DFT results

In the lab, CdSe (P63mc) at ambient pressure shows an electron mass of 0.13 m_e (at Γ). cadmoselite (CdSe) (at 4 GPa) was studied in DFT-PBE, where its m_e* equals 0.07 mₑ. When unstrained CdTe (zincblende, F-43m) is measured, the electron mass is 0.11 m_e (300 K). Within DFT-PBEsol, zinc-blende CdTe [F-43m] (-3% uniaxial strain along [111], other dimensions held) is found to have a m_e* of 0.06 mₑ. Al2BP3 [I-4m2] (-1% uniaxial strain parallel to [100]) was studied in DFT (LDA), where its m_e* equals 0.32 mₑ. Al3PAs2 [P3m1] (+2% (10-10) biaxial strain) was studied in WC, where its m_e* equals 0.33 mₑ. NaLi7Se4 [P-43m] was studied in DFT-PBEsol, where its m_e* equals 0.39 mₑ. Experimentally, unstrained BP (zincblende, F-43m) has an electron mass of 0.67 m_e (300 K). zinc-blende BP (-2.4% (001) biaxial strain) was studied in PBEsol+D3(BJ), where its m_e* equals 0.31 mₑ. Experiment gives unstrained CdF2 (Fm-3m) an electron mass of 0.4 m_e. Within DFT (LDA), cubic CdF2 (cell parameters taken from CaF2) is found to have a m_e* of 0.37 mₑ. Al2ScN3 [P3m1] (+3% uniaxial strain parallel to [0001]) was studied in GLLB-SC, where its m_e* equals 1.35 mₑ. Within DFT (LDA), HfSiC2 [R3m] (+2% uniaxial strain parallel to [0001]) (remark: doubtful) is found to have a m_e* of 0.60 mₑ. delafossite LaCuO2 [R-3m] was studied in DFT-PBE, where its m_e* equals 0.70 mₑ. Within DFT-PBE, W2CaSrO8 [I-4] is found to have a m_e* of 3.06 mₑ. Within DFT (LDA), NaI [Fm-3m] is found to have a m_e* of 0.25 mₑ.